{"compound": "As2MgO6 (11-20) surface", "space_group": "P-31m", "system": "9.6 Å thin film", "method": "r2SCAN", "electron affinity [eV]": 5.31}